{"formula": "AlB2-type B2Y", "case": "at 4 GPa", "xc": "GGA-PBEsol", "single-crystal elastic constant C13 [GPa]": 99.73, "single-crystal elastic constant C33 [GPa]": 374.1, "single-crystal elastic constant C44 [GPa]": 182.5, "Poisson's ratio ν_H in the Hill approximation": 0.153, "polycrystalline longitudinal sound velocity [km s⁻¹]": 8.855, "transverse elastic wave velocity in the polycrystal [km s⁻¹]": 5.667}
{"formula": "MgO", "sg": "Fm-3m", "xc": "PBEsol on HSE06 bands with spin–orbit coupling", "direction-averaged μ_e at room temperature [cm²/Vs]": 287.5, "observed": "electron mobility 10 cm²/(V s)"}
{"formula": "WSi3C4", "sg": "P3m1", "xc": "PET-OMAD-S (machine-learned potential)", "bulk modulus [GPa]": 220}
{"formula": "trigonal Al3AsSb2", "sg": "P3m1", "case": "-1.5% uniaxial strain along [0001]", "xc": "WC", "hole eff. mass (directional harmonic avg.) [m_e]": 0.193}
{"formula": "B1 CZr", "case": "at 4 GPa", "xc": "GGA-PBEsol", "remark": "without LO-TO splitting", "highest Γ-point phonon frequency [cm^-1]": 456, "observed": "CZr (Fm-3m) at ambient pressure: zone-centre TO phonon 13 THz (zone-centre optical mode, TO and LO not distinguished)"}
{"formula": "tetragonal ordered Sc0.25In0.25Al0.5N", "sg": "P4mm", "case": "on the lattice of ScGaAl2N4", "xc": "GGA-PBEsol", "mean nearest-neighbour distance [Å]": 1.976, "⟨d⟩ from the In site to its 6 NNs [Å]": 2.163}
{"formula": "alpha-Ti", "sg": "P63/mmc", "case": "at 10 GPa", "xc": "GFN1-xTB (tight binding)", "lowest Γ-point phonon frequency excluding acoustic modes (imaginary reported as negative) [cm^-1]": 158.1}
{"formula": "tetragonal Au2Sc", "sg": "I4/mmm", "xc": "PET-OMAD-S (machine-learned potential)", "mean atomic volume [Å3/atom]": 17.8}
{"formula": "Al2PAs", "sg": "P-4m2", "case": "-1% biaxial strain in the (001) plane", "xc": "GGA-PBE", "mean atomic volume [Å3/atom]": 22.0}
{"formula": "B1 ClLi", "case": "+3% biaxial strain in the (110) plane", "xc": "LDA", "energy difference ΔE with respect to the unstrained lattice [meV per atom]": 7.363, "avg. in-plane stress (+ = tension) [GPa]": 2.448}
{"formula": "tetragonal CdSSe2Zn2", "sg": "I-4m2", "xc": "GGA-PBEsol", "Debye temperature derived from elastic moduli [K]": 251.2}
{"formula": "B2 AlCo", "sg": "Pm-3m", "xc": "GGA-PBEsol", "a-axis length [Å]": 2.823, "crystal density [g/cm3]": 6.343, "mean nearest-neighbour distance [Å]": 2.445, "shortest Co–X distance (X in the first shell) [Å]": 2.445, "distance from Co to its farthest first-shell neighbor [Å]": 2.445, "observed": "a = 2.862 Å (CsCl type), density 6.04 g/cm³ (given as specific gravity)"}
{"formula": "tetragonal ordered Ta0.5Nb0.5P", "sg": "P4/mmm", "xc": "r²SCAN", "DOS near E_F (about ±0.2 eV) [states/eV per atom]": 0.686}
{"formula": "trigonal BGaP2", "sg": "P3m1", "case": "+2% biaxial strain in the (0001) plane", "xc": "LDA", "computed direct band gap [eV]": 0.807}
{"formula": "Ag2In", "sg": "R-3m", "xc": "GGA-PBEsol", "ρ(300 K) [uOhm cm]": 6.3}
{"formula": "alpha-CTa2", "case": "at 9 GPa", "xc": "rev-vdW-DF2", "remark": "doubtful", "Fermi-surface average of v_F [10⁵ m/s]": 4.285}